First-principles data

When the transition state for conversion of TiF<sub>4</sub> and HI into TiF<sub>3</sub>I and HF by homogeneous vapor-phase protonolysis (singlet path) is calculated with ωB97X-D3(BJ), the magnitude of the imaginary vibrational frequency is 741 cm⁻¹ and the sum of Hirshfeld atomic charges Σq over the fragment from reactant 1 is -0.06 e.

We ran LAK on r²SCAN geometries on a Zn atom (neighbours O at 1.90, 1.94, 2.02 and 2.04 Å; nearest metal Ga at 2.88 Å; 4.12 Å from the defect) at interstitial H (charge 0; as H on metal; nearest metals Zn at 1.7 Å, In at 2.3 Å, Zn at 2.5 Å, Ga at 2.6 Å and Ga at 3.2 Å) in amorphous indium gallium zinc oxide with an atomic ratio of In:Ga:Zn = 1:3:6 (remark: a learned potential made the glass; the structure isn't a minimum in HSE06; the isotropic part lacks core polarization; this form is never the stable one in HSE06) and found that its isotropic HFCC of ⁶⁷Zn is 0.4 MHz, its principal ⁶⁷Zn hyperfine coupling constant of smallest magnitude is -0.7 MHz, its intermediate-magnitude principal value of the ⁶⁷Zn hyperfine tensor is -4.4 MHz and its ⁶⁷Zn hyperfine principal value (largest in magnitude) is 6.3 MHz.

When a free-standing Hf<sub>0.5</sub>Zr<sub>0.5</sub>O<sub>2</sub> slab (parent phase: monoclinic P21/c, orientation: (001), cation layers: 6) (Hf and Zr in alternate planes, at -3% biaxial strain, bare) is calculated with PBEsol on r²SCAN+rVV10 geometries (remark: not checked against measurements), the surface formation energy (mean of both faces, relative to the equally strained crystal) is 1.47 J m-2, the energy difference ΔE relative to the undeformed monoclinic (P21/c) bulk crystal is 461.9 meV per cation, the ΔE<sub>bulk</sub> of the parent crystal at the same strain vs. the strain-free m-phase (P21/c) is 78.2 meV per cation and the absolute electrostatic potential energy difference between the vacuum regions on either side of the slab is 0.10 eV.

When a Zn atom (neighbours O at 1.90, 1.98, 1.99 and 2.16 Å; nearest metal Ga at 2.83 Å) in amorphous InGaZnO4 of low density (4.75 g/cm³) (defect-free, quenched sample 1) is calculated with r2SCAN (remark: not checked against measurements; a learned potential made the glass), the initial-state Zn 1s core-level shift (CLS) from the mean Zn binding energy in the defect-free film is -0.18 eV.

We ran r2SCAN on a Zn atom (bonded to 4 O; 2.81 Å from the defect) at an O vacancy holding one H (charge -1; as H on metal; the missing O was bonded to 1 In and 3 Zn; nearest metals Zn at 1.5 Å, Zn at 1.8 Å, In at 2.0 Å, Zn at 2.5 Å and Zn at 3.1 Å) in amorphous In-Zn mixed oxide with a molar In-to-Zn ratio of 1:3 (remark: not checked against measurements; a learned potential made the glass; it may ionize in a larger cell; metals trap two of the electrons, and in HSE06 such forms are almost never as stable as charge +1; without the cell's charged background, about 0.2 eV higher per unit of positive charge; with the core hole its sign may differ) and found that its initial-state Zn 1s core-level shift (CLS) from the mean Zn binding energy in the defect-free film is 0.01 eV and its initial-state Zn 1s core-level shift (CLS) from the same atom's binding energy in the pristine structure is 0.00 eV.

We ran ωB97M-V//ωB97X-D3(BJ) on the gas-phase dissociation Si(NMe2)3(OMe)⁺ → Si(NMe2)3 + OCH3⁺ (rearranged) (remark: not checked against measurements) and found that its 0 K dissociation energy is 5.10 eV.

When an In atom (with a share of the trapped electrons; neighbours O at 2.08, 2.17, 2.22 and 2.25 Å; nearest metal In at 3.04 Å; 1.56 Å from the defect) at an O vacancy (charge 0; the missing O was bonded to 4 In; nearest metals In at 1.6 Å, In at 1.8 Å, In at 2.4 Å, In at 2.5 Å and In at 3.7 Å) in In<sub>2</sub>O<sub>3</sub> in the amorphous phase is calculated with r2SCAN (remark: not checked against measurements; a learned potential made the glass; with the core hole its sign may differ), the initial-state In 1s core-level shift (CLS) from the mean In binding energy in the defect-free film is 0.19 eV and the initial-state In 1s core-level shift (CLS) from the same atom's binding energy in the pristine structure is 0.56 eV.

When the gas-phase reaction Sn(OtBu)4 → Sn(OtBu)3 + OtBu is calculated with a collision-limit estimate on r²SCAN-D4//PBE0-D3(BJ) (remark: not checked against measurements), the upper bound on log10(k∞/s⁻¹) at 200 °C is -12.0, the upper bound on log10(k∞/s⁻¹) at 300 °C is -6.2 and the upper bound on log10(k∞/s⁻¹) at 400 °C is -2.1.

We ran scalar-relativistic PBE0 on the calcium–gallium neutral-atom pair in isolation (lowest electronic state found, head-on collision, by centre-of-mass energy) (remark: not checked against measurements) and found that its distance of closest approach at 1000 eV is 0.521 Å and its distance of closest approach at 3000 eV is 0.3527 Å.

When interstitial F in h-BN (P63/mmc) is calculated with r²SCAN+rVV10, the nearest-neighbour distance d<sub>NN</sub> of F (neighbour: B), charge 0 is 1.55 Å.

When the reaction C2H5* → C2H4* + H* on Co/Si-terminated CoSi(100) precovered with 15.4 Si per nm² (1.17 nm² cell) is calculated with rev-vdW-DF2 (remark: not checked against measurements; the surface itself rearranges; the layer rearranges into a higher form than its reference, and a lower one may exist), the ΔE<sub>rxn</sub> (species adsorbed separately) is -0.20 eV.

We ran PBE0-D3(BJ)/SMD//B3LYP-D4 on H<sub>2</sub>SO<sub>4</sub>-mediated Sn–O bond scission in the SnO<sub>2</sub> model cluster Sn(OH)<sub>3</sub>-OSn(OH)<sub>3</sub> in water (3 further explicit waters, etchant at 1 mol/L, its parts already together, a path on which the metal first binds the new group) (remark: this method missed its lab check; in ωB97M-V/SMD it lies below a neighboring minimum, so is no barrier from that side; includes the metal's uptake of water; the metal may hold too few waters; forms with a further bridge, which can be much lower, were left out) and found that its free energy of the hydrogen-transfer transition state TS2 with respect to the isolated reactants at 25 °C is -81.4 kJ mol⁻¹.